First-principles data

Calculations on MgZn$_5$S$_4$Te$_2$ (space group P3m1, #156) with DFT (PBE) yield a calculated largest energy gap near the Fermi level of 0.261 eV and a calculated electronic gap between occupied and empty levels of 0.261 eV.
With HSE06@PBE, we obtain for a neutral P-on-Al antisite (site 2 of 6) in Al6P4AsSb (space group Cm) (36-atom cell) a calculated largest energy gap near the Fermi level of 0.869 eV and a calculated electronic gap between occupied and empty levels of 0.869 eV.
With PBE+D3(BJ), we obtain for WMoSe$_2$Te$_2$ (space group P3m1, #156) a calculated largest energy gap near the Fermi level of 0.423 eV and a calculated electronic gap between occupied and empty levels of 0.423 eV.
Calculations on a Se dopant on a P site (site 5 of 5) in In$_3$GaAlP$_5$ (space group Imm2, #44) (20% Se) with DFT-LDA yield a calculated largest energy gap near the Fermi level of 0.385 eV and a calculated electronic gap between occupied and empty levels of 0.000 eV.
Calculations on a Ga dopant on a Pt site in Na$_2$PtO$_3$ (space group Fddd, #70) (1 in 4) with revTPSS yield a calculated largest energy gap near the Fermi level of 1.731 eV and a calculated electronic gap between occupied and empty levels of 0.000 eV.
Calculations on YNiSb (space group F-43m) with B3LYP yield a calculated largest energy gap near the Fermi level of 0.979 eV and a calculated electronic gap between occupied and empty levels of 0.979 eV.
Calculations on SnSiC$_2$ (space group P3m1, #156) with HSE03 yield a calculated largest energy gap near the Fermi level of 1.767 eV and a calculated electronic gap between occupied and empty levels of 1.767 eV.
With DFT (PBEsol), we obtain for a neutral Ca vacancy in calcite CaCO3 (space group R-3c) (40-atom cell) a calculated largest energy gap near the Fermi level of 5.069 eV and a calculated electronic gap between occupied and empty levels of 0.000 eV.
With DFT (PBEsol), we obtain for a neutral Pb vacancy in CaPbF$_4$ (space group R$\bar{3}$m, #166) (under -1% of biaxial strain in the (0001) plane ({111} on the underlying cubic axes), 24-atom cell) a calculated largest energy gap near the Fermi level of 3.318 eV and a calculated electronic gap between occupied and empty levels of 1.175 eV.
Calculations on CdZnTe2 (space group P-4m2) with DFT (PBE) yield a calculated largest energy gap near the Fermi level of 0.714 eV and a calculated electronic gap between occupied and empty levels of 0.714 eV.
With DFT-LDA, we obtain for a neutral O vacancy (site 1 of 3) in ZrTi3O8 (space group C222) (36-atom cell) a calculated largest energy gap near the Fermi level of 2.250 eV and a calculated electronic gap between occupied and empty levels of 0.000 eV.
Calculations on Bi substituting for Sn in BaAg2SnS4 (space group I222) (1 in 4) with DFT (PBEsol) yield a calculated largest energy gap near the Fermi level of 0.284 eV and a calculated electronic gap between occupied and empty levels of 0.000 eV. Experiment gives undoped BaAg2SnS4 (orthorhombic, I222) a band gap of 1.77 eV (single crystal).